Computed values

Formula  Space group  System  Theory  Remark  Result
CaPdNi3B  P6/mmm, #191  aluminum dopant on a boron site, 1 in every 6 substituted  HSE06  -  energy of substitution 1.28 eV
LaIr4B4  P4_2/n, #86  (001) surface plane, t_film = 5.9 Å  PBEsol  -  average DOS within approximately ±0.2 eV of the Fermi level 0.464 states/eV per atom
HfPd4Al3  R-3m, #166  -  optB88-vdW  -  average DOS within approximately ±0.4 eV of the Fermi level 0.458 states/eV per atom
Bi2OS2  Cmc2_1, #36  neutral missing sulfur atom (3-fold site), pure-element reservoirs, 30-atom supercell  HSE06  doubtful: it includes the strain energy of another functional's geometry  formation energy E_f 1.81 eV
Sr5Si2As  I4/mcm, #140  neutral missing silicon atom, 32 atoms per supercell  PBEsol  doubtful: it relaxed to a cell whose proportions differ from the given one's by over 8%  average DOS within approximately ±0.4 eV of the Fermi level 0.462 states/eV per atom
CaIrNiP2  I-4m2, #119  carbon dopant on a phosphorus site, 1 in every 10 substituted  r²SCAN+rVV10+SOC  doubtful: it includes the strain energy of another functional's geometry  energy of substitution 2.25 eV
ZrNi4In  F-43m, #216  palladium dopant on a nickel site, 1 in every 16 substituted  r²SCAN  -  average DOS within approximately ±0.4 eV of the Fermi level 0.793 states/eV per atom
Ti6Al7  R-3m, #166  germanium dopant on an aluminum site (6-fold site), 1 in every 28 substituted  HSE06  -  average DOS within approximately ±0.4 eV of the Fermi level 0.379 states/eV per atom
OsBr4  Cmmm, #65  iron dopant on an osmium site, 1 in every 6 substituted  rev-vdW-DF2  doubtful: the moment doesn't fit the electron count, so bands are partly filled on this k-mesh  calculated ε(lowest unoccupied) − ε(highest occupied) 0.000 eV
Y3GeC  Cmcm, #63  (100) surface plane, t_film = 7.4 Å  HSE06  doubtful: the cells may differ in a second way, such as a distortion that only some of them made, so their differences needn't come from the stated change  E_vac − EF 2.64 eV
Mg4AuCu  I422, #97  neutral magnesium-on-copper antisite, pure-element reservoirs, 48-atom supercell  r²SCAN  -  formation energy E_f 0.62 eV
InGa3TeSe3  Cm, #8  ultrathin sheet, 2 layers thick  r²SCAN+D3(BJ)  doubtful  EA 4.20 eV
BiSeCl  Pnma  -  r²SCAN+D3(BJ)  -  average volume per atom 27.9 Å³/atom
Pd6MgIn  Cmmm, #65  -  vdW-DF3-opt2  -  E_f -0.46 eV per atom
Cu2InGaS4  I-42m, #121  silver dopant on a copper site, 1 in every 8 substituted  HSE12s  -  calculated largest gap near EF 1.634 eV; calculated ε(lowest unoccupied) − ε(highest occupied) 1.634 eV
SrCaMgPAs  Cmc2_1, #36  silicon dopant on a phosphorus site, 1 in every 6 substituted  r²SCAN  -  calculated largest gap near EF 0.977 eV; calculated ε(lowest unoccupied) − ε(highest occupied) 0.186 eV